Simulation summary

With r2SCAN, we obtain for PtLaGe2 in #63 a magnetization M of 0.0 Bohr magnetons per atom. Calculations on CrB-type YSi with r2SCAN yield a magnetization M of 0.0 Bohr magnetons per atom. Calculations on V5Se4 in C2/m with r2SCAN yield a magnetization M of 0.0 Bohr magnetons per atom. With r²SCAN+rVV10, we obtain for CsCl-type CaO a magnetization M of 0.0 Bohr magnetons per atom.